{"compound": "B2 KBr", "system": "Te-on-Br substitution (TeBr), 1 in 16", "method": "r²SCAN", "total magnetic moment per cell [μ_B]": 0.999, "largest local spin magnetic moment μ_spin [μ_B]": 0.414}
{"compound": "Ta2SSe3", "space_group": "P3m1, trigonal", "system": "I-on-Se substitution (ISe) (site 3 of 3), 1 in 12", "method": "r2SCAN+D3(BJ)", "remark": "doubtful: the cells may differ in a second way, such as a distortion that only some of them made, so their differences needn't come from the stated change", "D(E) averaged from about 0.4 eV below to about 0.4 eV above EF [states/eV per atom]": 0.474}
{"compound": "Tl3AsSe2S", "space_group": "Cm", "system": "(010) surface, 14.4 Å film", "method": "GGA-PBE", "calculated band gap [eV]": 1.1}
{"compound": "In3P2As", "space_group": "P3m1", "system": "(11-20) surface, 8.5 Å film", "method": "r²SCAN", "mean nearest-neighbour (NN) spacing [Å]": 2.547, "geometric slab thickness excluding atomic radii [Å]": 7.075, "smallest interatomic separation [Å]": 2.518}
{"compound": "MoMnO4(001) surface", "space_group": "P2/c, monoclinic", "system": "4.7 Å film", "method": "GGA-PBE", "remark": "not the ground state", "ionization potential [eV]": 5.0}
{"compound": "Al2Ru4NbTi", "space_group": "P4/mmm, tetragonal", "system": "neutral Nb vacancy (VNb), 32-atom cell", "method": "GGA-PBEsol", "D(E) averaged from about 0.4 eV below to about 0.4 eV above EF [states/eV per atom]": 0.729}
{"compound": "GeP", "space_group": "C2/m, monoclinic", "system": "ultrathin sheet, 1 layer", "method": "PBE+D3(BJ)", "cleavage energy [J/m²]": 0.5}
{"compound": "Pb4S3Se(10-10) surface", "space_group": "R-3m, rhombohedral", "system": "3.7 Å film", "method": "revPBE", "remark": "doubtful: it includes the strain energy of another functional's geometry", "γ_surf [J/m²]": 0.4}
{"compound": "PtSSe", "space_group": "P-3m1, trigonal", "system": "vanadium-on-Pt substitution, 1 in 8", "method": "PBE+D3(BJ)", "D(E) averaged from about 0.4 eV below to about 0.4 eV above EF [states/eV per atom]": 0.266, "electron spin polarization in an energy window around EF [%]": 32.65, "total magnetic moment per cell [μ_B]": 1.537, "largest local spin magnetic moment μ_spin [μ_B]": 1.528}
{"compound": "SnCuAg2(010) surface", "space_group": "P2_1/m, monoclinic", "system": "6.8 Å film", "method": "LDA", "remark": "doubtful: it includes the strain energy of another functional's geometry", "γ_surf [J/m²]": 1.0}
{"compound": "LiGaO2", "space_group": "Pna21", "system": "(010) surface, 9.6 Å film", "method": "HSE06@PBE", "ionization potential [eV]": 7.8}
{"compound": "SnGeSTe", "space_group": "R3m, rhombohedral", "method": "HSE06@PBE", "calculated widest band gap in the vicinity of the Fermi level [eV]": 0.576, "calculated energy of the lowest unoccupied state relative to the highest occupied state [eV]": 0.576}
{"compound": "AlIn3As4", "space_group": "Pmm2, orthorhombic", "system": "neutral Al antisite on the In site (AlIn) (site 1 of 2), 32-atom cell, from the pure elements", "method": "vdW-DF-cx", "remark": "doubtful: it includes the strain energy of another functional's geometry", "E_form [eV]": -0.5}
{"compound": "EuGe2-type CaSi2", "space_group": "P-3m1, trigonal", "method": "AM05", "D(E) averaged from about 0.4 eV below to about 0.4 eV above EF [states/eV per atom]": 0.208}
{"compound": "Sb6SSe2Te6", "space_group": "Cm, monoclinic", "system": "ultrathin sheet, 2 layers", "method": "HSE06@PBE", "remark": "doubtful", "E_vac − E_CBM [eV]": 3.8}
{"compound": "NbW2CN2", "space_group": "P-6m2", "system": "neutral W-on-Nb antisite, 24-atom cell", "method": "GGA-PBEsol", "D(E) averaged from about 0.4 eV below to about 0.4 eV above EF [states/eV per atom]": 0.320}
{"compound": "HfTiGe2Si2", "space_group": "F222", "system": "Mn substituting for Ti, 1 in 6", "method": "GGA-PBEsol", "substitution energy E_sub [eV]": 1.8}
{"compound": "PdTiSi2(010) surface", "space_group": "P2_1/m, monoclinic", "system": "5.3 Å film", "method": "LDA", "WF [eV]": 4.5}
{"compound": "Ti3Co2NiSi3", "space_group": "Amm2", "method": "GGA-PBEsol", "mean atomic volume [A^3/atom]": 13}
{"compound": "Cs3SrPb2Cl9", "space_group": "P-3m1", "method": "PBE0", "remark": "doubtful: it includes the strain energy of another functional's geometry", "excess enthalpy over a mechanical mixture of Pm-3m CsPbCl3 and Pm-3m CsSrCl3 [meV per atom]": 3.985}
{"compound": "Pb2Rh(101) surface", "space_group": "I4/mcm, tetragonal", "system": "8.8 Å film", "method": "GGA-PBEsol", "D(E) averaged from about 0.2 eV below to about 0.2 eV above EF [states/eV per atom]": 0.570}
{"compound": "TaC", "space_group": "I4/mmm", "method": "GGA-PBE", "unit-cell edge length a [Å]": 3.166, "unit cell dimension c [Å]": 4.482, "density [g/cm³]": 14.27, "mean nearest-neighbour (NN) spacing [Å]": 2.239, "average distance from Ta to its 6 nearest neighbors [Å]": 2.239, "lab value": "TaC (NaCl type, Fm-3m): density = 14.5 g/cm³ (X-ray density)"}
{"compound": "Ga2AlSb3", "space_group": "Imm2", "method": "GGA-PBE", "ΔHf [eV per atom]": -0.2}
{"compound": "WTeMo2O12", "space_group": "Cm, monoclinic", "method": "GGA-PBEsol", "electron effective mass m* [m0]": 0.70}